tantalum at the Σ3 (111) coherent twin boundary with a [1$\bar{1}$0] tilt axis in fcc copper, on Cu sites, solute coverage 6.02 atoms/nm² / PBEsol + Landauer transport (remark: the same calculation in r2SCAN missed its lab check on pure metals' clean boundaries; the solute hardly binds there; the solute's site lies off the boundary plane; may not be converged) / specific resistance added to the clean boundary's: 1.08 fΩ m² / specific resistance: 1.11 fΩ m² / mean electron reflection probability: 55.3 % / Landauer conductance per area: 0.4980 ×10¹⁵ S/m²
tungsten at a Σ5 coincidence-site-lattice symmetric tilt boundary in fcc Ir, (310) plane and [001] tilt axis, on Ir sites, solute coverage 1.07 atoms/nm² / PBEsol with spin–orbit coupling + Landauer transport (remark: the same calculation in r2SCAN missed its lab check on pure metals' clean boundaries; may not be converged) / specific resistance added to the clean boundary's: 0.040 fΩ m² / specific resistance: 0.865 fΩ m² / mean electron reflection probability: 62.8 % / Landauer conductance per area: 0.7259 ×10¹⁵ S/m²
S substituting for Si at the Σ3 (112)[1-10] symmetric tilt grain boundary in fluorite CoSi2, solute concentration per unit boundary area: 0.96 nm⁻² / LAK + Landauer transport (remark: the same calculation in r2SCAN missed its lab check on pure metals' clean boundaries; may not be converged) / specific resistance added to the clean boundary's: -0.29 fΩ m² / specific resistance: 1.51 fΩ m² / mean electron reflection probability: 54.9 % / Landauer conductance per area: 0.3632 ×10¹⁵ S/m²
interstitial O at the asymmetric 64° grain boundary (8 -9 1 12)/(3 2 -5 -18) in hcp Ru, site ranked 47 of 159 from the most stable by a learned potential, 0.8 solute atoms per nm² / LAK + Landauer transport (remark: the same calculation in r2SCAN missed its lab check on pure metals' clean boundaries) / specific resistance added to the clean boundary's: 0.024 fΩ m² / specific resistance: 0.723 fΩ m² / mean electron reflection probability (incident from the (8 -9 1 12) grain): 54.7 % / mean electron reflection probability (incident from the (3 2 -5 -18) grain): 56.5 % / Landauer conductance per area: 0.7693 ×10¹⁵ S/m²
carbon at a Σ5 coincidence-site-lattice symmetric tilt boundary in fcc Rh, (210) plane and [001] tilt axis, interstitial impurity, 3.1 impurity atoms per nm² / LAK + Landauer transport (remark: the same calculation in r2SCAN missed its lab check on pure metals' clean boundaries) / specific resistance added to the clean boundary's: 0.066 fΩ m² / specific resistance: 0.368 fΩ m² / mean electron reflection probability: 46.6 % / Landauer conductance per area: 1.266 ×10¹⁵ S/m²
interstitial O at the asymmetric 40.5° grain boundary (5 -14 3)/(-5 -13 6) (Σ23) in bcc Mo, site ranked 3 of 86 from the most stable by a learned potential, 0.66 solute atoms per nm² / r²SCAN + Landauer transport (remark: this method missed its lab check on pure metals' clean boundaries) / specific resistance added to the clean boundary's: 0.019 fΩ m² / specific resistance: 0.947 fΩ m² / mean electron reflection probability (incident from the (5 -14 3) grain): 53.9 % / mean electron reflection probability (incident from the (-5 -13 6) grain): 53.2 % / Landauer conductance per area: 0.5658 ×10¹⁵ S/m²
Ag on the Sc site at the Σ5 (210)[001] symmetric tilt grain boundary of L1_2 Al$_{3}$Sc, solute concentration per unit boundary area: 0.89 nm⁻² / r²SCAN + Landauer transport (remark: this method missed its lab check on pure metals' clean boundaries; may not be converged) / specific resistance added to the clean boundary's: 0.21 fΩ m² / specific resistance: 1.75 fΩ m² / mean electron reflection probability: 50.2 % / Landauer conductance per area: 0.2869 ×10¹⁵ S/m²
interstitial O at the (111) twin boundary in MnP-type NiSi, 2.63 solute atoms per nm² / r²SCAN + Landauer transport (remark: this method missed its lab check on pure metals' clean boundaries; may not be converged) / specific resistance added to the clean boundary's: 0.3 fΩ m² / specific resistance: 1.85 fΩ m² / mean electron reflection probability: 53.1 % / Landauer conductance per area: 0.2871 ×10¹⁵ S/m²